DFT results

When Nb2Sn4S6Se5Cl [Cm, no. 8] (two dopants in close proximity) is calculated with r2SCAN+D3(BJ), the closest separation of the Cl atom pair is 3.308 angstrom.
We ran r2SCAN+D3(BJ) on Nb3W9S16Cl2Te6 [Cm, no. 8] (large pair separation) and found that its closest separation of the Cl atom pair is 6.722 angstrom.